DFT results

- monoclinic HfO2, niobium at the hafnium position paired with an oxygen monovacancy, charge -2, spin 1/2, on the O site with 4 Hf at a mean 2.20 Å, about C1 symmetry, nucleus: Hf with 6 O at 2.07 to 2.26 Å, 3.14 Å from the atom with the most spin: DD-PBE0 on HSE06 geometries (remark: hardly checked against measurements for such a metal; the isotropic part lacks core polarization) isotropic ¹⁷⁷Hf hyperfine coupling a -29.7 MHz, axial ¹⁷⁷Hf hyperfine coupling b (A∥ = a + 2b) -1.25 MHz